At the PBE level, the (110) surface of anatase TiO2 in I41/amd (6.7 Å film) shows an E_vac − E_CBM of 4.34 eV. Experiment gives TiO2 (anatase, I41/amd) an electron affinity of 3.9 eV.